Computed values

rhombohedral double perovskite Ba<sub>2</sub>BiTaO<sub>6</sub> (+1% uniaxial strain along [0001]) was studied in DFT (PBEsol), where its strain energy equals 0.560 meV per atom and its uniaxial normal stress (compression negative) equals 1.263 GPa. HfSSe in #156 (+1% biaxial strain in the (0001) plane) was studied in MACE-MPA-0+D3(BJ) (machine-learned potential), where its strain energy equals 2.113 meV per atom and its half-trace of the in-plane stress tensor (compression negative) equals 1.458 GPa. wurtzite GaN in P63mc (+0.5% uniaxial strain along [11-20]) was studied in PET-OMat-S+D3(BJ) (machine-learned potential), where its strain energy equals 0.278 meV per atom and its uniaxial normal stress (compression negative) equals 1.511 GPa. Within DFT (PBEsol), a 2D slab of BiSbSeTe<sub>2</sub> (+3% uniaxial strain along a shortest lattice vector) is found to have a strain energy of 5.098 meV per atom and a 2D uniaxial stress σ (positive in tension) of 1.747 N/m. Within rigid-ion Morse (force field), SrTiO3 in P63/mmc (+3.6% biaxial strain in the (0001) plane) is found to have a strain energy of 29.48 meV per atom and a half-trace of the in-plane stress tensor (compression negative) of 9.787 GPa. Within SevenNet-0 (machine-learned potential), cubic NaTaO3 in Pm-3m (+1% biaxial strain in the (001) plane) is found to have a strain energy of 3.615 meV per atom and a half-trace of the in-plane stress tensor (compression negative) of 4.500 GPa. NaI in Fm-3m (+2.4% biaxial strain in the (110) plane, other dimensions held) was studied in DFT (PBEsol), where its strain energy equals 3.179 meV per atom and its half-trace of the in-plane stress tensor (compression negative) equals 0.853 GPa. Within DFT (r2SCAN), Si<sub>2</sub>GeO<sub>6</sub> in #5 (+1.6% biaxial strain in the (001) plane) is found to have a strain energy of 1.146 meV per atom and a half-trace of the in-plane stress tensor (compression negative) of 1.294 GPa. MgZnO<sub>2</sub> in #156 (+1.5% uniaxial strain along [0001]) was studied in rigid-ion Morse (force field), where its strain energy equals 0.665 meV per atom and its uniaxial normal stress (compression negative) equals 1.246 GPa. 19H-silicon carbide in #156 (-0.5% biaxial strain in the (10-10) plane) was studied in DFT (PBE), where its strain energy equals 1.142 meV per atom and its half-trace of the in-plane stress tensor (compression negative) equals -2.714 GPa. Within PET-OMat-S (machine-learned potential), Au<sub>2</sub>Ni<sub>3</sub>Sn<sub>2</sub> in #8 (-0.8% uniaxial strain along [010]) is found to have a strain energy of 0.252 meV per atom and a uniaxial normal stress (compression negative) of -0.602 GPa. HfZrTi<sub>4</sub>N<sub>6</sub> in #5 (+3.38% shear strain between [001] and [010]) was studied in PET-OMat-S (machine-learned potential), where its strain energy equals 5.143 meV per atom and its shear stress τ equals 4.731 GPa. Within PBE+rVV10L, Cu3CoNi2P3 in Amm2 (-1% biaxial strain in the (010) plane) (remark: doubtful: it includes the strain energy of another functional's geometry) is found to have a strain energy of 0.622 meV per atom. Within PET-OMat-S (machine-learned potential), YScSi<sub>2</sub>O<sub>7</sub> in #5 (+0.75% biaxial strain in the (001) plane) is found to have a strain energy of 0.886 meV per atom and a half-trace of the in-plane stress tensor (compression negative) of 1.537 GPa. Nb<sub>6</sub>CN<sub>2</sub> in #164 (-2% biaxial strain in the (0001) plane) was studied in MACE-MPA-0 (machine-learned potential), where its strain energy equals 13.73 meV per atom and its half-trace of the in-plane stress tensor (compression negative) equals -8.017 GPa. Within MACE-MPA-0 (machine-learned potential), ScAlN<sub>2</sub> in #166 (+2.4% biaxial strain in the (10-10) plane) is found to have a strain energy of 15.29 meV per atom and a half-trace of the in-plane stress tensor (compression negative) of 9.789 GPa. HfZrN<sub>2</sub> in #187 (+1.5% biaxial strain in the (11-20) plane) was studied in PET-MAD-S 1.6 (machine-learned potential), where its strain energy equals 8.988 meV per atom and its half-trace of the in-plane stress tensor (compression negative) equals 7.993 GPa. antifluorite Li2S in Fm-3m (+1.2% biaxial strain in the (110) plane) was studied in revPBE+D3(BJ), where its strain energy equals 1.393 meV per atom and its half-trace of the in-plane stress tensor (compression negative) equals 1.307 GPa. MoSeTe in #187 (-2% biaxial strain in the (0001) plane) was studied in rev-vdW-DF2, where its strain energy equals 11.11 meV per atom and its half-trace of the in-plane stress tensor (compression negative) equals -3.920 GPa. Pb<sub>2</sub>SSe in #123 (-1.2% biaxial strain in the (001) plane) was studied in DFT (PBEsol), where its strain energy equals 4.132 meV per atom and its half-trace of the in-plane stress tensor (compression negative) equals -1.992 GPa. Within PET-OMAD-S (machine-learned potential), CrN (chromium mononitride) in #187 (+1.2% biaxial strain in the (11-20) plane) is found to have a strain energy of 5.279 meV per atom and a half-trace of the in-plane stress tensor (compression negative) of 8.476 GPa. A two-dimensional structure of GeBiSbTe4 (+1.5% uniaxial strain along the shortest lattice vector) was studied in PET-MAD-S 1.6 (machine-learned potential), where its strain energy equals 1.114 meV per atom and its 2D uniaxial stress σ (positive in tension) equals 1.031 N/m. A sheet of SnSb2Te4 (+6% uniaxial strain in its plane, at right angles to a shortest lattice vector) was studied in DFT (PBEsol), where its strain energy equals 18.95 meV per atom and its 2D uniaxial stress σ (positive in tension) equals 4.389 N/m. Within PET-MAD-S 1.6 (machine-learned potential), CsAuCuCl<sub>3</sub> in #40 (+1.6% uniaxial strain along [100], other dimensions held) is found to have a strain energy of 0.722 meV per atom and a uniaxial normal stress (compression negative) of 0.484 GPa.